Compound; Symmetry; Case; Method; Remark; Net spin moment of the cell [μB]; Largest spin moment on one atom [μB]
zinc-blende InP; F-43m; Ta substituting for In, 1 in 16; MS-B86bl; -; 2; 1.043
Ag₂CdSiS₃Se; No. 8; Sb atom occupying a Se lattice site (Sb(Se)), 1 in 4; DFT-PBEsol; doubtful; 0.500; 0.109
ordered MoS₀.₂₅Se₀.₅Te₁.₂₅; No. 156; neutral Se monovacancy (V(Se)) (site 2 of 2), 36-atom cell; DFT-HSE06; doubtful; 0.500; 0.172
AgRhF4; Cmmm; Pd substituting for Rh, 25% Pd; DFT-r2SCAN; -; 1; 1.025